PBEsol gives Tl3SeO3F3 [R3m] an atomic volume of 17.2 A^3/atom.
HSE03 gives HfTiZr4Si4 [P4/m] (-1% biaxial strain in the (001) plane) an atomic volume of 17.8 A^3/atom.